F-covered Rh(100) at a coverage of 7.0 F atoms/nm², starting from the clean surface (1.15 nm² cell) was studied in r2SCAN+rVV10 (remark: its electronic state is in doubt), where its back-bond scission count per cell equals 0.